Sn$_3$Se$_4$ [Pbam] by GGA-PBEsol -> energy of formation -0.39 eV/atom
CaCu$_4$P$_2$ [Cmmm] by PET-MAD-S 1.6 (machine-learned potential) -> energy of formation -0.46 eV/atom
CaLu$_2$TiP$_4$ [P2/m] by MACE-MPA-0 (machine-learned potential) -> energy of formation -1.25 eV/atom
Cu$_6$Ge [R$\bar{3}$m] by AM05 (remark: doubtful: it includes the strain energy of another functional's geometry) -> energy of formation 0.00 eV/atom
Re$_3$FePdNi$_3$ [P4mm] by r²SCAN (remark: doubtful: it includes the strain energy of another functional's geometry) -> energy of formation 0.08 eV/atom
Cu$_7$Sn [Fm$\bar{3}$m] by r²SCAN -> energy of formation 0.06 eV/atom
Co$_2$AuCu$_2$In [P3m1] by MS-B86bl (remark: doubtful: it includes the strain energy of another functional's geometry) -> energy of formation 0.14 eV/atom
HfPtVS$_6$ [P312] by DFT-LDA (remark: doubtful: it includes the strain energy of another functional's geometry) -> energy of formation -0.98 eV/atom
Co$_3$CuInSb [P3m1] by RPA@PBEsol (remark: doubtful: it includes the strain energy of another functional's geometry) -> energy of formation 0.14 eV/atom
RhPd3 [Pmmn] by DFT-LDA (remark: doubtful: it includes the strain energy of another functional's geometry) -> energy of formation 0.13 eV/atom
In$_3$GaAs$_3$Sb [Amm2] by MACE-MPA-0 (machine-learned potential) -> energy of formation -0.22 eV/atom
In$_2$Ga$_2$STe$_5$ [Cm] by r²SCAN -> energy of formation -0.45 eV/atom
Ca2HfBiO6 [#146] by SevenNet-l3i5 (machine-learned potential) -> energy of formation -2.59 eV/atom
Mn3S2Se [P63mc] by r²SCAN (remark: doubtful) -> energy of formation -0.99 eV/atom
ordered Ge$_{0.3}$Si$_{0.7}$ [Cm] by LAK (remark: doubtful: it includes the strain energy of another functional's geometry) -> energy of formation 0.03 eV/atom
CaCrF$_6$ [R$\bar{3}$m] by r²SCAN -> energy of formation -3.23 eV/atom
SrTlO6I [P312] by rSCAN -> energy of formation -1.30 eV/atom
Fe$_2$Co$_4$AlIn [P4/nmm] by SevenNet-l3i5 (machine-learned potential) -> energy of formation -0.20 eV/atom
Pd2F5 [C2/c] by BEEF-vdW (remark: doubtful: it includes the strain energy of another functional's geometry) -> energy of formation -1.24 eV/atom
Mn3Co4Pd [P-4m2] by GGA-PBEsol (remark: doubtful) -> energy of formation 0.03 eV/atom
Mg$_2$AgAu$_3$Hg$_{10}$ [Cm] by r2SCAN+SOC (remark: doubtful: it includes the strain energy of another functional's geometry) -> energy of formation -0.08 eV/atom
Cd$_4$SSe$_2$Te [P2/m] by r²SCAN -> energy of formation -0.57 eV/atom
NaAc2FeO6 [Fm-3m] by r2SCAN+rVV10 (remark: not the ground state) -> energy of formation -2.75 eV/atom
MgMn2HgSTe3 [Pm] by DFT-LDA (remark: not the ground state; doubtful: it includes the strain energy of another functional's geometry) -> energy of formation -0.10 eV/atom